First-principles data

r2SCAN+rVV10 predicts that AlInN5Sc3 (Cm) has a hole effective mass (harmonic mean over directions) of 0.531 m₀.
GFN1-xTB (tight binding) gives Ge3Si5 (Cm) (+1% uniaxial strain along [100]) (remark: doubtful: the gap is so narrow that the bands may be inverted) a hole effective mass (harmonic mean over directions) of 0.221 m₀.
SCAN gives a sheet of InGaSeTe (+2.4% biaxial strain in its plane) a hole effective mass (harmonic mean over directions) of 0.217 m₀.
DFT (LDA) predicts that palladium diphosphide (C2/c) (remark: doubtful: the gap is so narrow that the bands may be inverted) has a hole effective mass (harmonic mean over directions) of 0.860 m₀.
DFT (PBE) gives In3Ru (P42/mnm) (uniaxial [110] strain of -1.5%) (remark: doubtful: the gap is so narrow that the bands may be inverted) a hole effective mass (harmonic mean over directions) of 0.255 m₀.
DFT (r2SCAN) gives magnesium metasilicate (C2/m) a hole effective mass (harmonic mean over directions) of 2.453 m₀.
DFT (r2SCAN) predicts that SrHfN2 (P4/nmm) (at 20 GPa) has a hole effective mass (harmonic mean over directions) of 0.520 m₀.
SCAN predicts that Ba3HfSn2O9 (P4/mmm) (remark: doubtful) has a hole effective mass (harmonic mean over directions) of 1.499 m₀.